First-principles data

Ti₅Ru in P6₃/mmc, #194
functional: DFT-r2SCAN
electric field gradient (EFG) Vzz at ruthenium nuclei: 13.8 ×10²¹ V/m²
EFG asymmetry parameter η at the Ru site: 0.00
magnitude of the Ru quadrupole coupling constant: 153 MHz
maximum ruthenium nuclear quadrupole resonance (NQR) frequency: 45.9 MHz

CsCmW2O8 in C2/c
functional: r2SCAN shifted to the HSE06 gap
refractive index n (λ → ∞): 2.09
high-frequency dielectric constant: 4.36
optical constant n at 589 nm: 2.14
zero-frequency electronic birefringence Δn(0): 0.055
Δn(589 nm): 0.060
reciprocal dispersive power: 32